DFT results

At the r²SCAN, averaged at 300 K level, Fe2Sr2LiN3 (C2/c) shows a mean hole mass of 0.95 mₑ.

According to r²SCAN, CuFe2Ge (F-43m) has a volume of 12.3 Å³ per atom.

According to HSE, LiGeON (Pnma) has a calculated least direct gap of 4.74 eV.

At the r²SCAN level, ZnHf7 (Cmm2) shows a density of 12.78 g/cm³, a cohesive energy of 5.74 eV/atom and a states at Fermi level of 0.758 per eV per atom.

According to GGA-PBE, Ag2Sr3Te2 (R-3m) has a net magnetic moment of 0.00 μB per atom.

At the r²SCAN level, Ga2BePt2Si (R3m) shows a formation energy of -0.55 eV per atom.

According to r²SCAN, Chevrel-phase Mo6PbS8 has a formation energy of -0.80 eV per atom.

At the GGA-PBEsol level, AuCd-type PtMo shows a coherence length without defects of 232 nm, a product of λ and the phonons' mean square energy of 230 meV², a spread of the superconducting gap over the Fermi surface of 49 %, a London penetration depth without defects of 47 nm and a logarithmic mean energy of the phonons that couple of 19.5 meV.

At the isotropic Eliashberg theory in PBEsol level, Sn2Pb2In (I4/mmm) shows a superconducting temperature by isotropic Eliashberg theory of 6.2 K.

According to r²SCAN, AlSiP3 (Pnma) has a mean electron effective mass of 0.31 electron masses.

At the HSE level, spinel ZnGa2O4 (Fd-3m) shows a calculated band gap of 4.39 eV.

According to r²SCAN+rVV10, Si(OH)2F2 (P21/c) has a volume of 7.6 Å³ per atom.